DFT results

Bi$_{3}$Br$_{2}$O$_{8}$SbY$_{2}$ (I4mm); r2SCAN; conduction-band effective mass 0.27 mₑ
(100)-oriented CoFe surface (Cmmm), film thickness 9.9 Å; PBE; density of electronic states g(E) within roughly 0.2 eV on either side of the Fermi level 1.009 states/eV per atom; spin polarization near the Fermi level -69.57 %; highest spin magnetic moment among all atomic sites 2.943 μ_B
SeTe$_{3}$TiZr, 2D form; HSE03 (remark: doubtful: it includes the strain energy of another functional's geometry); ΔE$_{mix}$ vs. isostructural 2D ZrTiSe$_{4}$ and 2D ZrTiTe$_{4}$ 11.51 meV atom⁻¹
ZrSi2N4 (Pm), neutral Si interstitial, 28-atom cell; HSE06@PBE; calculated widest band gap in the vicinity of the Fermi level 1.224 eV; calculated HOMO-LUMO gap 0.697 eV